crystal & system & method & remark & C_Q (e²qQ/h) of ⁷¹Ga [MHz] & electric-field-gradient (EFG) asymmetry η \\
\hline
amorphous InGaZnO$_{4}$ & Ga atom (bonded to 5 O; 3.92 Å from the defect) at an O vacancy (charge +2; the missing O was bonded to 2 In and 1 Ga; nearest metals In at 2.3 Å, Ga at 2.9 Å, In at 3.0 Å, Ga at 3.7 Å and Ga at 3.8 Å) & r2SCAN meta-GGA & such values missed their lab check; a learned potential made the glass & 18.1 & 0.35 \\